Calculated properties

| Compound | Symmetry | System | Theory | Result |
|---|---|---|---|---|
| Ni4AuPdRh2Ge4 | #107 | +1.6% biaxial strain in the (001) plane | BLYP | density of states within about 0.4 eV of the Fermi energy 0.352 states/eV per atom |
| Mo2WTaS8 | #156 | - | DFT (LDA) | density of states within about 0.4 eV of the Fermi energy 0.183 states/eV per atom |
| Y3LuGa2B2 | Cm | - | DFT (r2SCAN) | density of states within about 0.4 eV of the Fermi energy 0.584 states/eV per atom; ω_max(Γ) of the simulation cell 426.7 cm⁻¹ |
| Ni5FeTe6 | #148 | - | DFT-PBEsol | density of states within about 0.4 eV of the Fermi energy 0.740 states/eV per atom; spin polarization near the Fermi level -6.35 %; arithmetic mean of the Voigt and Reuss shear moduli 41.65 GPa; Young's modulus (Voigt–Reuss–Hill average) 111.4 GPa; ω_max(Γ) of the simulation cell 221.8 cm⁻¹; maximum atom-resolved spin moment 0.512 Bohr magnetons |